First-principles data

crystal, space group, functional, remark, excess enthalpy over a mechanical mixture of Fm-3m Sr2CrReO6 and Fm-3m Pb2CrReO6 [meV/atom]
SrPbCrReO6, "F-43m, cubic", r²SCAN, doubtful: it includes the strain energy of another functional's geometry, -1.287